[LDA] CaHfNi2C2 (P-4m2), v_Ca[0] defect, simulation box of 24 atoms: mean density of states in a window of roughly ±0.4 eV centred on EF = 0.518 states/eV per atom
[PBE] PtPdSi2 (P4mm), As_Si defect (next to 4 Pd and 2 Pt), 1 out of 16: mean density of states in a window of roughly ±0.4 eV centred on EF = 0.265 states/eV per atom
[PBE] Ta2WMo2 (I4mm): mean density of states in a window of roughly ±0.4 eV centred on EF = 0.513 states/eV per atom
[r²SCAN] CoNi3 (Cmmm), Ni_Co[0] defect, simulation box of 32 atoms: mean density of states in a window of roughly ±0.4 eV centred on EF = 1.038 states/eV per atom, spin polarisation near the Fermi level = -73.72 %, total spin magnetic moment of the cell = 30.84 Bohr magnetons, max. atomic spin moment ms = 1.949 Bohr magnetons
[PBEsol] ordered Hf0.5Zr0.5C (R-3m), Zr_Hf[0] defect, simulation box of 28 atoms (remark: doubtful): mean density of states in a window of roughly ±0.4 eV centred on EF = 0.142 states/eV per atom
[PBEsol] HfNbC2 (P4/mmm), Ta_Hf defect, 1 out of 8: mean density of states in a window of roughly ±0.4 eV centred on EF = 0.287 states/eV per atom
[LDA] CoNi3Al4 (R-3m), Cu_Co defect, 1 out of 4: mean density of states in a window of roughly ±0.4 eV centred on EF = 0.466 states/eV per atom
[PBE] SrIrO3 (Cmcm) (remark: doubtful): mean density of states in a window of roughly ±0.4 eV centred on EF = 0.504 states/eV per atom
[LDA] ScAuGe (P63mc) (remark: doubtful: the average over energy may be far from the value at the Fermi level itself, and can even change the other way): mean density of states in a window of roughly ±0.4 eV centred on EF = 0.404 states/eV per atom
[PBEsol] HfNbN2 (P-6m2): mean density of states in a window of roughly ±0.4 eV centred on EF = 0.348 states/eV per atom
[PBEsol] PtAg (P-6m2) (remark: doubtful): mean density of states in a window of roughly ±0.4 eV centred on EF = 0.491 states/eV per atom
[PBE] SnGe2 (P-3m1), Sb_Sn defect, 1 out of 8 (remark: doubtful): mean density of states in a window of roughly ±0.4 eV centred on EF = 0.195 states/eV per atom